Calculated properties

When LaGeBi2 in P4/mmm, No. 123 is calculated with PET-OMat-S (machine-learned potential), the lowest optical phonon at the zone centre (negative if imaginary) is 66.25 cm⁻¹.

When Pt4Cu3 in R3 is calculated with MEAM (force field), the lowest optical phonon at the zone centre (negative if imaginary) is 91.93 cm⁻¹.

When TlRhS2 in R3m, No. 160 is calculated with BEEF-vdW, the lowest optical phonon at the zone centre (negative if imaginary) is 38.86 cm⁻¹.

When Ag2CuSn in Fm-3m, No. 225 is calculated with DFT (r2SCAN), the lowest optical phonon at the zone centre (negative if imaginary) is 72.85 cm⁻¹.

We ran PET-MAD-S 1.6 (machine-learned potential) on HfNb6C2N5 in Imm2, No. 44 and found that its lowest optical phonon at the zone centre (negative if imaginary) is -237.1 cm⁻¹.

We ran DFT (r2SCAN) on W6Os7 in R-3m, No. 166 and found that its lowest optical phonon at the zone centre (negative if imaginary) is -69.68 cm⁻¹.

When Pb3MgTeSSe2 in C2/m, No. 12 is calculated with MACE-MPA-0 (machine-learned potential), the lowest optical phonon at the zone centre (negative if imaginary) is -125.5 cm⁻¹.

When VAu3 in Pm-3m is calculated with hybrid DFT (HSE06), the lowest optical phonon at the zone centre (negative if imaginary) is 74.43 cm⁻¹.

When TaNbW6 in P4/mmm is calculated with PET-MAD-S 1.6 (machine-learned potential), the lowest optical phonon at the zone centre (negative if imaginary) is 118.4 cm⁻¹.

We ran DFT (PBEsol) on Sr2Ca3Ir2 in C2/m, No. 12 and found that its lowest optical phonon at the zone centre (negative if imaginary) is 56.00 cm⁻¹.

We ran DFT (PBEsol) on CoPt4Zn in P4/mmm, No. 123 and found that its lowest optical phonon at the zone centre (negative if imaginary) is 61.39 cm⁻¹.

When TaCoRh6 in P4/mmm, No. 123 is calculated with SevenNet-l3i5 (machine-learned potential), the lowest optical phonon at the zone centre (negative if imaginary) is 73.32 cm⁻¹.

When Rb2CaPbBr6 in Fm-3m, No. 225 is calculated with PET-OMAD-S (machine-learned potential), the lowest optical phonon at the zone centre (negative if imaginary) is -38.28 cm⁻¹.

When Li2AlH5 in P4/mmm, No. 123 is calculated with DFT (PBEsol), the lowest optical phonon at the zone centre (negative if imaginary) is -651.6 cm⁻¹.

We ran PET-OMat-S (machine-learned potential) on Zr3PdSi3 in C2/m, No. 12 and found that its lowest optical phonon at the zone centre (negative if imaginary) is 84.95 cm⁻¹.

When MgCd3Zn2Se6 in P3m1, No. 156 is calculated with PET-OMAD-S+D3(BJ) (machine-learned potential), the lowest optical phonon at the zone centre (negative if imaginary) is 19.80 cm⁻¹.

We ran MACE-MPA-0 (machine-learned potential) on Zn6SSe4Te in P3m1, No. 156 and found that its lowest optical phonon at the zone centre (negative if imaginary) is 27.67 cm⁻¹.

When Y2Zn2In in P4/mbm, No. 127 is calculated with DFT (PBEsol), the lowest optical phonon at the zone centre (negative if imaginary) is 65.65 cm⁻¹.

We ran SevenNet-l3i5 (machine-learned potential) on CeSeF in P63/mmc, No. 194 and found that its lowest optical phonon at the zone centre (negative if imaginary) is 68.78 cm⁻¹.

We ran PET-OMat-S (machine-learned potential) on HgMgTe2 in P3m1 and found that its lowest optical phonon at the zone centre (negative if imaginary) is 28.09 cm⁻¹.

We ran DFT (PBEsol) on PbHfSe3 in Amm2, No. 38 and found that its lowest optical phonon at the zone centre (negative if imaginary) is -30.98 cm⁻¹, its reflectance at 589 nm is 47.79 %, its refractive index at 589 nm is 4.298, its extinction coefficient at 589 nm is 2.205, its refractive index at 193 nm is 1.507 and its onset of strong absorption (10 per μm) is 1.538 eV.

When RuCuP in F-43m is calculated with DFT (PBEsol), the lowest optical phonon at the zone centre (negative if imaginary) is 220.4 cm⁻¹.

When Mn4FeRu3Ni4Sn4 in P-43m, No. 215 is calculated with MACE-MPA-0 (machine-learned potential), the lowest optical phonon at the zone centre (negative if imaginary) is 67.98 cm⁻¹.

We ran EAM (force field) on TaPd7 in C2/m, No. 12 and found that its lowest optical phonon at the zone centre (negative if imaginary) is 60.66 cm⁻¹.

We ran DFT (PBEsol) on RbLiSe in P4/nmm, No. 129 (-1.2% uniaxial strain along [100]) and found that its lowest optical phonon at the zone centre (negative if imaginary) is 68.37 cm⁻¹, its mean electronic relative permittivity is 4.220 and its long-wavelength refractive index (mean over directions) is 2.054.

We ran SevenNet-0 (machine-learned potential) on Hf2VWNi2Si6 in Cm, No. 8 (remark: doubtful: it relaxed to a cell whose proportions differ from the given one's by over 8%) and found that its lowest optical phonon at the zone centre (negative if imaginary) is -61.87 cm⁻¹.

We ran PET-OMat-S (machine-learned potential) on RhMn3Ag2 in Amm2, No. 38 (remark: not the ground state) and found that its lowest optical phonon at the zone centre (negative if imaginary) is 66.97 cm⁻¹.

When Ga4B3As7 in R3m, No. 160 is calculated with PET-OMAD-S+D3(BJ) (machine-learned potential), the lowest optical phonon at the zone centre (negative if imaginary) is 37.27 cm⁻¹.

When AgTl5 in I4/mcm, No. 140 is calculated with hybrid DFT (HSE06), the lowest optical phonon at the zone centre (negative if imaginary) is 16.54 cm⁻¹.

When ordered Rb0.5Na0.5CuH2 in F-43m, No. 216 is calculated with PET-OMat-S (machine-learned potential), the lowest optical phonon at the zone centre (negative if imaginary) is -186.7 cm⁻¹.

We ran PET-OMat-S (machine-learned potential) on NiCuAl3 in Imm2 (remark: doubtful: it relaxed to a cell whose proportions differ from the given one's by over 8%) and found that its lowest optical phonon at the zone centre (negative if imaginary) is 122.8 cm⁻¹.

When Zr4N2SbS in P-6m2, No. 187 is calculated with DFT (PBEsol), the lowest optical phonon at the zone centre (negative if imaginary) is 98.71 cm⁻¹.